Simulation summary

At the HSE06 level, the point defect Co_Fe in triclinic ferric arsenate (space group P1̄, #2) (1/10 substitution) shows a theoretical largest energy gap near the Fermi level of 3.275 eV, a theoretical E_gap (HOMO-LUMO) of 3.275 eV, a total magnetization of the cell of 1 μ_B and a largest local spin magnetic moment μ_spin of 4.081 μ_B.

At the HSE06 level, the point defect Y_Sc× (site 3 of 4) in rhombohedral GaSc₂YN₄ (space group R3m, #160) (supercell of 48 atoms) shows a theoretical largest energy gap near the Fermi level of 1.287 eV and a theoretical E_gap (HOMO-LUMO) of 1.287 eV.

According to r2SCAN, the point defect Fᵢ× in trigonal ZnHgMg₂S₄ (space group P3m1, #156) (supercell of 32 atoms) (remark: doubtful: the moment doesn't fit the electron count, so bands are partly filled on this k-mesh) has a theoretical largest energy gap near the Fermi level of 1.768 eV and a theoretical E_gap (HOMO-LUMO) of 0.000 eV.

According to r2SCAN+rVV10, the point defect V_Se× (site 6 of 6) in a sheet of ZrHf₃S₂Se₆ (supercell of 36 atoms) has a theoretical largest energy gap near the Fermi level of 1.315 eV and a theoretical E_gap (HOMO-LUMO) of 0.000 eV.

At the B1WC level, the point defect Ti_Mo (site 2 of 2) in monoclinic Mo₂Zn₃O₉ (space group P2₁/m, #11) (1/4 substitution) (remark: doubtful: the moment doesn't fit the electron count, so bands are partly filled on this k-mesh) shows a theoretical largest energy gap near the Fermi level of 2.882 eV, a theoretical E_gap (HOMO-LUMO) of 0.000 eV, a total magnetization of the cell of 1.001 μ_B and a largest local spin magnetic moment μ_spin of 0.550 μ_B.

At the HSE06 level, the point defect Br_I in cubic InYFr₂I₆ (space group Fm3̄m, #225) (1/24 substitution) shows a theoretical largest energy gap near the Fermi level of 3.251 eV and a theoretical E_gap (HOMO-LUMO) of 3.251 eV.

At the HSE06 level, the point defect Bi_Co in wurtz-kesterite SnCoLi₂S₄ (1/4 substitution) shows a theoretical largest energy gap near the Fermi level of 1.521 eV, a theoretical E_gap (HOMO-LUMO) of 0.582 eV, a total magnetization of the cell of 8 μ_B and a largest local spin magnetic moment μ_spin of 2.590 μ_B. Measurements on undoped SnCoLi2S4 (monoclinic, Pc) find a band gap of 2.42 eV.

At the PBEsol level, the point defect Bi_Ge (site 1 of 2) in ST12 germanium (1/48 substitution) shows a theoretical largest energy gap near the Fermi level of 0.279 eV and a theoretical E_gap (HOMO-LUMO) of 0.000 eV.